a tetragonal Pt2Si(100)/monoclinic AlNbO4(001) stack was studied in r²SCAN+rVV10 (remark: this method failed a lab check: work of separation), where its work of separation equals 0.631 J/m². a tetragonal SrZnF4(112)/cubic Si(111) stack, coincidence cell 2 was studied in r²SCAN+rVV10, where its shortest distance across equals 1.66 Å. Within r²SCAN+rVV10, a cubic V3Sn(100)/cubic RbI(100) stack (remark: this method failed a lab check: work of separation) is found to have a work of separation of 0.740 J/m². Within r²SCAN+rVV10, Pnma GeS(001) on Cmc21 Si2N2O(110) is found to have a work of separation of 0.974 J/m², a shortest distance across of 1.84 Å and an interface dipole of -0.869 eV. Within r²SCAN+rVV10 with HSE06 band edges, a rhombohedral CdCN2(01-12)/tetragonal ZrO2(100) heterostructure is found to have a valence offset (film less substrate) of 1.51 eV and a conduction offset (film less substrate) of -0.584 eV. YMgIn2 (I-42m) was studied in DFT (r2SCAN), where its volume equals 25.1 Å³ per atom. Within DFT (r2SCAN), the Y0.7Ti0.3O1.65/GaN heterojunction (remark: a learned potential made the glass) is found to have an insulator density of 4.67 g/cm³ and an insulator's optical permittivity of 4.08. Ru(0001) deposited on HfSiO4(101) (zircon type) was studied in r²SCAN+rVV10 with HSE06 band edges, where its electron barrier equals 3.68 eV.